Relaxed structures from a DFT study of the reaction Ru(CO)4* → Ru(CO)3* + CO* on Al-terminated RuAl(100) precovered with 22.3 Ru per nm²

They can include metastable forms and reference structures, such as a clean host or a free molecule. Learned potentials proposed many of the starting structures, and made any amorphous part.

A slab (Al48Ru60, net moment 3 μB), relaxed in rev-vdW-DF2 with the first 48 atoms held:
108
Lattice="10.7907 0 0 -4.1503 9.9606 0 0 0 30" pbc="T T F"
Al 0 0 6
Al 4.15 0.83 6
Al 8.3 1.66 6
Al 1.66 2.49 6
Al 5.81 3.32 6
Al -0.83 4.15 6
Al 3.32 4.98 6
Al 7.471 5.81 6
Al 0.83 6.64 6
Al 4.98 7.471 6
Al -1.66 8.3 6
Al 2.49 9.131 6
Ru 2.075 0.415 7.496
Ru 6.225 1.245 7.496
Ru -0.415 2.075 7.496
Ru 3.735 2.905 7.496
Ru 7.886 3.735 7.496
Ru 1.245 4.565 7.496
Ru 5.395 5.395 7.496
Ru -1.245 6.225 7.496
Ru 2.905 7.056 7.496
Ru 7.055 7.886 7.496
Ru 0.415 8.716 7.496
Ru 4.565 9.546 7.496
Al 0 0 8.993
Al 4.15 0.83 8.993
Al 8.3 1.66 8.993
Al 1.66 2.49 8.993
Al 5.81 3.32 8.993
Al -0.83 4.15 8.993
Al 3.32 4.98 8.993
Al 7.471 5.81 8.993
Al 0.83 6.64 8.993
Al 4.98 7.471 8.993
Al -1.66 8.3 8.993
Al 2.49 9.131 8.993
Ru 2.075 0.415 10.489
Ru 6.225 1.245 10.489
Ru -0.415 2.075 10.489
Ru 3.735 2.905 10.489
Ru 7.886 3.735 10.489
Ru 1.245 4.565 10.489
Ru 5.395 5.395 10.489
Ru -1.245 6.225 10.489
Ru 2.905 7.056 10.489
Ru 7.055 7.886 10.489
Ru 0.415 8.716 10.489
Ru 4.565 9.546 10.489
Al 2.508 9.119 11.941
Al 4.106 0.859 11.95
Al 8.323 1.653 11.964
Al 1.64 2.504 11.992
Al 5.795 3.346 11.966
Al -0.802 4.131 11.99
Al 3.326 4.984 11.986
Al 7.473 5.809 11.97
Al 0.846 6.622 11.964
Al 4.998 7.458 11.975
Al -1.689 8.305 11.966
Al 6.639 9.954 11.985
Ru 6.189 1.252 13.394
Ru 0.395 8.746 13.394
Ru 2.033 0.439 13.51
Ru 3.696 2.935 13.51
Ru 7.904 3.726 13.466
Ru 5.426 5.401 13.529
Ru -1.229 6.212 13.466
Ru 2.94 7.055 13.487
Ru 7.063 7.855 13.529
Ru 4.579 9.514 13.487
Ru -0.415 2.053 13.561
Ru 1.265 4.574 13.56
Al 4.109 0.858 14.832
Al 8.216 1.612 14.789
Al 5.806 3.28 14.832
Al 0.843 6.736 14.79
Al -1.625 8.319 14.832
Al 2.437 9.166 14.761
Al -0.832 4.153 14.941
Al 7.578 5.739 14.914
Al 1.619 2.517 15.002
Al 3.397 5.034 14.962
Al 5.012 7.45 14.969
Al 6.621 9.869 14.961
Ru 6.128 1.21 16.453
Ru 7.778 3.448 16.537
Ru -1.02 6.436 16.539
Ru 2.708 7.317 16.543
Ru 0.411 8.819 16.453
Ru 4.248 9.628 16.543
Ru 2.108 0.33 16.588
Ru -0.738 1.859 16.573
Ru 3.826 2.909 16.588
Ru 1.322 4.946 16.576
Ru 5.689 5.189 16.608
Ru 7.36 7.694 16.609
Ru 5.01 7.452 17.534
Ru 1.489 2.603 17.57
Ru -0.76 4.103 17.554
Ru 3.49 5.221 17.717
Ru 6.483 9.714 17.716
Ru 7.828 5.573 17.926
Ru 4.169 0.817 18.042
Ru 5.853 3.092 18.122
Ru -1.432 8.35 18.123
Ru 7.959 1.508 18.211
Ru 0.841 7.016 18.212
Ru 2.272 9.277 18.154
